Calculated properties

- GeSe$_{2}$ in non-crystalline form, one HF molecule, most favorable site in one cell, center to nearest glass atom 3.08 Å before insertion, shortest contact after insertion 2.29 Å for H–Se, no thermal motion: r²SCAN+rVV10 (remark: a learned potential made the glass) rigid-host harmonic ω$_{max}$ of the guest 3480 cm⁻¹, 2nd highest harmonic frequency of the guest (host atoms fixed) 560 cm⁻¹, guest harm. vib. freq. (3rd highest, glass fixed) 520 cm⁻¹, 4th highest harmonic frequency of the guest (host atoms fixed) 140 cm⁻¹, 5th highest harmonic frequency of the guest (host atoms fixed) 100 cm⁻¹, 6th highest harmonic frequency of the guest (host atoms fixed) 50 cm⁻¹